Computed values

Within r2SCAN, Ag3Zn4Ga2 in P3m1, no. 156 is found to have an average Bader charge of Ag of -0.18 e, an average Bader charge of Zn of 0.12 e and an average Bader charge of Ga of 0.03 e.
Within r²SCAN shifted to the HSE06 gap, SrP2TeO8 in P2_1/c, no. 14 is found to have a principal refractive index at 589 nm (axis inclined 32° to c) of 1.75, a refractive index along the b axis at 589 nm of 1.80 and a RI at 589 nm (vibration direction 37° from a) of 1.86.